Calculations on MoVO2 in R-3m with AM05 yield a density of states within about 0.2 eV of the Fermi energy of 0.623 states/eV per atom and an average Fermi velocity of 3.541 10⁵ m/s.